At the vdW-DF2 level, monoclinic CoNi4Si10(001) (space group C2/m) (8.1 Å film) shows a surface energy per unit area of 1.01 J m⁻². According to DFT-PBEsol, orthorhombic Ag2GeS3(010) (space group Cmc2_1) (7.0 Å film) (remark: doubtful: it includes the strain energy of another functional's geometry) has a surface energy per unit area of 0.26 J m⁻². At the PET-OMat-S (machine-learned potential) level, mitrofanovite Pt3Te4(10-11) (6.9 Å film) shows a surface energy per unit area of 0.54 J m⁻². At the EAM (force field) level, rhombohedral NiAl(11-20) (space group R-3m) (5.4 Å film) shows a surface energy per unit area of 1.74 J m⁻².